According to PET-OMat-S (machine-learned potential), Co8Ni2Pt (No. 12) has a ΔEf of -0.01 eV/atom.

According to MACE-MPA-0 (machine-learned potential), V2WSiGe5 (No. 1) has a ΔEf of -0.14 eV/atom.

At the r2SCAN level, ordered Ag2HgSi0.5Ge0.5Se2Te2 (No. 5) shows a ΔEf of -0.20 eV/atom.

According to PBEsol, AlInO3 (No. 12) has a ΔEf of -2.36 eV/atom.

According to r2SCAN+rVV10, MnVSn2Se8 (No. 2) (remark: not the ground state) has a ΔEf of -0.55 eV/atom.

At the PBEsol level, Y2CoIr2Rh (No. 12) shows a ΔEf of -0.66 eV/atom.

According to MS-B86bl, Ti2TaAl3 (No. 65) (remark: doubtful: it includes the strain energy of another functional's geometry) has a ΔEf of -0.36 eV/atom.

According to r2SCAN, SrRu2Ge2 (No. 139) has a ΔEf of -0.55 eV/atom.

At the mBEEF level, Y3IrO7 (No. 20) (remark: not the ground state; doubtful: it includes the strain energy of another functional's geometry) shows a ΔEf of -2.95 eV/atom.

At the PET-MAD-S 1.6 (machine-learned potential) level, Bi6Sb3AsSe4 (No. 1) shows a ΔEf of -0.14 eV/atom.

At the r2SCAN level, La4OsRhFe2Si8 (No. 8) shows a ΔEf of -0.72 eV/atom.

According to HSE06, Ba2RhNi2 (No. 166) (remark: doubtful: it includes the strain energy of another functional's geometry) has a ΔEf of -0.12 eV/atom.

At the OFR2 level, V5Se4 (No. 87) (remark: doubtful: it includes the strain energy of another functional's geometry) shows a ΔEf of -0.70 eV/atom.

At the r2SCAN+D3(BJ)-ATM level, Sc3In3TiSe8 (No. 166) shows a ΔEf of -1.35 eV/atom.

According to PBEsol, Rh2CoAl (P3m1) has a ΔEf of -0.20 eV/atom.

According to r2SCAN+D3(BJ), BaO2 (Cmce) has a ΔEf of -2.07 eV/atom. When BaO2 (I4/mmm) is measured, the formation enthalpy is -634.3 kJ/mol (single crystal, 298 K).

At the MACE-MPA-0 (machine-learned potential) level, Y2Pd6Sb3 (P-62m) shows a ΔEf of -0.70 eV/atom.

According to LDA, HgSnBi2 (No. 225) (remark: doubtful: it includes the strain energy of another functional's geometry) has a ΔEf of 0.09 eV/atom.

At the rVV10 level, HfTaSe2Te2 (No. 12) shows a ΔEf of -0.71 eV/atom.

According to LDA, TaCoNi (No. 107) (remark: doubtful: it includes the strain energy of another functional's geometry) has a ΔEf of -0.25 eV/atom.

At the r2SCAN level, Ga3AlN3As (Pm) shows a ΔEf of -0.52 eV/atom.

According to rVV10, Ti2VSe6 (No. 12) has a ΔEf of -0.91 eV/atom.

According to LDA, ordered YHf0.5Zr0.5Zn6 (No. 187) (remark: doubtful: it includes the strain energy of another functional's geometry) has a ΔEf of -0.25 eV/atom.

At the r2SCAN level, ordered RaI0.5Br3.5 (No. 1) shows a ΔEf of -1.64 eV/atom.

According to PBEsol, ordered Mg0.4Zn0.4Cd0.2O (No. 44) has a ΔEf of -1.84 eV/atom.

At the LDA level, NiAg8 (No. 139) (remark: doubtful: it includes the strain energy of another functional's geometry) shows a ΔEf of 0.11 eV/atom.

At the r2SCAN level, YbPd2Si (No. 62) shows a ΔEf of -0.93 eV/atom.

According to r2SCAN+D3(BJ), Ag2TlAlS4 (No. 82) (remark: doubtful: it includes the strain energy of another functional's geometry) has a ΔEf of -0.59 eV/atom.

According to r2SCAN, VFePtPd (I-4m2) (remark: doubtful) has a ΔEf of -0.35 eV/atom.

According to r2SCAN, FeIr3Rh12 (No. 123) has a ΔEf of -0.03 eV/atom.

At the HSE06 level, Ca4Mg (No. 114) (remark: doubtful: it includes the strain energy of another functional's geometry) shows a ΔEf of 0.05 eV/atom.

At the LDA level, NiSbTe (No. 198) (remark: doubtful: it includes the strain energy of another functional's geometry) shows a ΔEf of -0.25 eV/atom.